compound & symmetry & case & method & result & expt. \\
\hline
InGaAlP$_3$ & P3m1, No. 156 & +1.5% shear deformation between [0001] and [11$\bar{2}$0] & DFT (r2SCAN) & energy relative to the unstrained structure 0.627 meV atom⁻¹; shear stress τ 0.604 GPa & - \\
rock-salt indium phosphide & - & - & DFT (PBE) & longitudinal wave speed c$_L$ in a polycrystal 4.604 km s⁻¹; isotropic aggregate V$_S$ 2.497 km s⁻¹; θ$_D$^el 299.7 K & InP (F-43m): longitudinal speed of sound = 5.16 km/s, transverse speed of sound = 3.1 km/s, Debye temperature = 321 K \\
KTlI2 & P-3m1 & - & DFT (PBE) & hole eff. mass (directional harmonic avg.) 1.310 m0; G$_{Hill}$ 5.33 GPa; Hill Young's modulus E$_H$ 13.93 GPa; elastic stiffness c11 16.51 GPa; elastic stiffness c12 9.27 GPa & - \\
MnFe$_2$Pd$_4$Pt$_5$ & Pmm2, No. 25 & under uniaxial strain of -1% in the [010] direction & DFT (PBEsol) & a-axis length 3.858 Å; b-axis lattice constant 3.813 Å; lattice constant c 11.60 Å; mass density 15.26 g/cc; mean nearest-neighbour distance 2.701 Å; shortest Pd–X distance (X in the first shell) 2.693 Å & - \\
Mg$_2$CdZnO$_4$ & P3m1, No. 156 & biaxial ε$_∥$ = -2%, (11$\bar{2}$0) plane & DFT (PBEsol) & atomic volume 12.6 Å3/atom & - \\
Sn$_5$MgO$_6$ & P4mm, No. 99 & - & DFT (LDA) & enthalpy of formation -1.53 eV atom⁻¹ & - \\
NaLaSn$_2$O$_6$ & I$\bar{4}$2m, No. 121 & - & DFT (PBE) & calculated minimum vertical band gap 2.093 eV & - \\
antiperovskite Ti$_3$InC & Pm$\bar{3}$m, No. 221 & - & DFT (PBE) & atomic volume 15.4 Å3/atom & - \\
SnWO$_5$ & Cm, No. 8 & at 2.5 GPa & DFT (r2SCAN) & a-axis length 12.46 Å; b-axis lattice constant 7.127 Å; lattice constant c 7.106 Å; mass density 7.239 g/cc; mean nearest-neighbour distance 1.907 Å; shortest W–X distance (X in the first shell) 1.798 Å & - \\
TlVF$_4$ & C2/c, No. 15 & - & PBE+U & a-axis length 13.78 Å; b-axis lattice constant 5.347 Å; lattice constant c 5.596 Å; conventional-cell β 106.4 deg & - \\
Zn$_2$SSe & P3m1, No. 156 & biaxial ε$_∥$ = +3%, (0001) plane & GW (G₀W₀@PBE) & calculated band gap 2.33 eV & - \\
yttrium tantalum selenide (YTaSe4) & P-6m2, #187 & - & r²SCAN+rVV10 & calculated band gap 0.00 eV & - \\